Computed values

We ran r2SCAN+rVV10 on the thallium tin telluride TlSn2Te3 (Immm) and found that its formation energy is -0.28 eV/atom. We ran r²SCAN on WNi15Al4 intermetallic (P4/mmm) and found that its nearest neighbours (Ni–Al) is 2.46 Å, its nearest neighbours (Ni–Ni) is 2.48 Å and its nearest neighbours (W–Ni) is 2.51 Å. When the potassium cobalt hafnium selenide KCoHfSe3 (P21/m) is calculated with r²SCAN, the formation energy is -1.25 eV/atom. We ran r2SCAN+rVV10 on the cadmium thallium antimonide CdTlSb (Pnma) and found that its elastic constant (C44) is 25.4 GPa, its elastic constant (C55) is 18.3 GPa and its elastic constant (C66) is 20.1 GPa. We ran r2SCAN+rVV10 on CsLaMnS3 (Cmcm) and found that its electron density of states mass is 2.9 m_e, its effective density of conduction states at 300 K is 1.2e+20 per cm³, its distance to the next conduction band of its spin is 0.13 eV, its hole mass is 3.8 m_e, its hole density of states mass is 4.7 m_e and its effective density of valence states at 300 K is 2.6e+20 per cm³. We ran r²SCAN on HfNiZn intermetallic (P-62m) and found that its nearest neighbours (Ni–Zn) is 2.43 Å and its nearest neighbours (Hf–Ni) is 2.67 Å. When Li3GaB2O6 (P-1) is calculated with r²SCAN, the elastic constant (C45) is 6.3 GPa, the elastic constant (C46) is -1.0 GPa and the elastic constant (C56) is -15.2 GPa. We ran r²SCAN on PdPt6Al (P4/mmm) and found that its interband ε2 (0.5 eV) is 135, its interband ε2 (0.75 eV) is 83, its interband ε2 (1 eV) is 47, its interband ε2 (1.25 eV) is 37, its interband ε2 (1.5 eV) is 28 and its interband ε2 (2 eV) is 21.